We ran PET-OMAD-S (machine-learned potential) on AgCuAl2S4 (I-42m, #121) and found that its G_Hill is 25.95 GPa, its Hill-averaged Young's modulus is 70.26 GPa, its elastic tensor component C11 is 101.9 GPa, its elastic tensor component C12 is 71.31 GPa, its elastic tensor component C13 is 68.03 GPa and its elastic tensor component C33 is 101.7 GPa.

We ran hybrid DFT (HSE06) on Ge3O4 (P21/c, #14) and found that its calculated lowest direct band-gap energy E_dir is 3.827 eV.

When Ta5Rh (Cmmm) is calculated with DFT-PBEsol, the intrinsic resistivity at 300 K is 16.2 micro-ohm cm.

We ran DFT (r2SCAN) on lithium thioindate (R-3m, #166) and found that its ρ is 4.126 g/cc, its average distance from each atom to its closest neighbor is 2.643 angstrom, its cell length a is 3.746 angstrom, its c-axis lattice parameter is 18.46 angstrom and its avg. NN distance at the S site (6 neighbors) is 2.655 angstrom. In the lab, LiInS2 (Pna21) shows a density of 3.52 g/cm³ (single crystal, as-grown, yellowish).

When ordered Sc0.5Al0.5N (P4/mmm, #123) ((001) biaxial strain, ε = +1.6%) is calculated with DFT-PBEsol, the mean atomic volume is 10.1 Å3/atom.

We ran rVV10 on L12 AlCu3 (Pm-3m, #221) and found that its lowest optical phonon frequency at Γ (imaginary shown as negative) is 153.1 1/cm.

We ran HSEsol on Nb4CuAg (P4mm, #99) and found that its mean atomic volume is 16.5 Å3/atom.

We ran DFT-PBEsol on TiCu2Ag (P4mm) and found that its lowest optical phonon frequency at Γ (imaginary shown as negative) is 108.9 1/cm.